crystal & case & theory & remark & initial-state Zn 1s core-level binding energy shift relative to the Zn average in the defect-free film [eV] & initial-state zinc 1s core-electron binding energy minus that of the same atom without the defect [eV] \\
\hline
a-InGaZnO$_4$ obtained at a quenching rate of 3 K ps⁻¹ & Zn atom (bonded to 4 O; 3.89 Å from the defect) at an O vacancy (charge 0; the missing O was bonded to 1 In and 2 Ga; nearest metals Ga at 1.5 Å, Ga at 1.7 Å, In at 2.4 Å, In at 3.2 Å and Ga at 3.6 Å) & r2SCAN & not checked against measurements; a learned potential made the glass; with the core hole its sign may differ & -0.11 & 0.01 \\